## bare ruthenium(0001), reaction [C5H6O2]H* + Ta(NMe2)5 → [C5H6O2]Ta(NMe2)4* + HNMe2 (Ta(NMe2)5 = pentakis(dimethylamido)tantalum) at a full inhibitor layer of acetylacetone (enol) (bound by Hacac → C5H7O2* + ½ H2; 2.5 per nm²), in-plane cell area 1.57 nm², pressure of the gas 10 Pa
transition-state theory on optB88-vdW//r²SCAN+rVV10 results
remark: not checked against measurements; from a constrained structure, not a true saddle; with estimated vibrations
Arrhenius activation energy of the reaction from the adsorbed state (250 °C): 0.76 eV
log10 of the rate constant of the reaction from the adsorbed state in s⁻¹ (250 °C): 1.7
log10 of the reverse rate constant in s⁻¹ (250 °C): 1.8
log10 of the reaction probability per collision (250 °C): -6.5